DFT results

| Compound | Symmetry | System | Functional | Result |
|---|---|---|---|---|
| Ga3Co2Fe3 | Cmmm | - | r2SCAN | calculated band gap 0.00 eV |
| PbSc3Te6 | C2/m | spin-orbit: if heavy | Ziman's formula (on r2SCAN's electron-phonon coupling, with PBEsol's spin-orbit correction) | (1/ρ)(dρ/dT) of the phonon-limited resistivity at room temperature in r2SCAN with any SOC correction 0.352 % per K |
| BeNi2Si | Fm-3m | (110)-oriented surface, non-spin-polarized | r2SCAN | specific surface energy 1.76 J/m2 |
| MgIn2SnO6 | R3 | temperature: 300, bands: hse06, carriers: electrons, doping: 19 | phonons at Γ and the response to a field (r2SCAN) | zero-frequency dielectric constant ε(0) given to AMSET 11.3; effective polar optical phonon energy 69 meV |
| ZnNi6 | R-3 | - | r2SCAN | ρ 9.18 g/cc; E_hull (compound itself excluded from the hull) 21 meV/atom; cohesive energy per atom 4.23 eV atom⁻¹; density of states at the Fermi energy 1.05 per eV per atom |
| Ga2CdGeAs4 | Pmn2_1 | - | Boltzmann equation in r2SCAN+rVV10 | Wigner coherence term as a fraction of the total lattice thermal conductivity at room temperature (r2SCAN, Boltzmann transport) 1.10 %; max-to-min anisotropy ratio of the phonon thermal conductivity at room temperature from r²SCAN BTE calculations 1.06; smallest principal value of the lattice thermal conductivity tensor at room temperature from the Boltzmann transport equation with r²SCAN 10.47 W m⁻¹ K⁻¹; average relative linewidth ⟨Γ/ω⟩ at room temperature from the r2SCAN phonon Boltzmann equation 0.83 %; mean phonon thermal conductivity κ_ph at room temperature calculated using r2SCAN with van der Waals corrections 10.8 W m⁻¹ K⁻¹ |
| Ga8Cu2Na | I4/mmm | (100)-oriented surface | r2SCAN | specific surface energy 0.81 J/m2 |
| Mg3Al4C4S | P63/mmc | gap: HSE06, wavelength: 633, thickness: 500 | r2SCAN | calculated Kane energy at the minimum direct band gap 0.00 eV |
| NaNiCr(PO4)2 | Cm | - | r2SCAN+U | ρ 3.85 g/cc; E_hull (compound itself excluded from the hull) 47 meV/atom |
| Na2Pd3B | P6/mmm | - | LDA | shear modulus 24 GPa; Young's modulus E 65 GPa |
| Sc3SiSe2 | Immm | (150) surface | r2SCAN | specific surface energy 0.75 J/m2 |
| TiPbBa2O6 | P6_3/mmc | - | r2SCAN | net magnetization 0.00 μ_B/atom |
| WTeSe | C2/m | - | HSE06+D3 | net magnetization 0.00 μ_B/atom |
| RbMnP | P4/nmm | - | r2SCAN+rVV10 | net magnetization 0.00 μ_B/atom |
| PbGe5O12 | P2 | (100)-oriented surface | r2SCAN | specific surface energy 1.61 J/m2 |
| MnNiO3 | R3c | - | r2SCAN+U | shear modulus 119 GPa; Young's modulus E 300 GPa |